{"formula": "Cu₇Cs₂Te₂Se₄", "sg": "P4mm, #99", "case": "element: Cu, temperature: 600, vacancies: 0", "xc": "PET-MAD, by classical dynamics", "log10 of the Cu tracer diffusivity (or its upper bound) at 600 K in the defect-free crystal from universal MLIP molecular dynamics [cm²/s]": -6.30, "Arrhenius activation energy of Cu diffusivity in the defect-free lattice from MD with a universal interatomic potential [eV]": 0.31}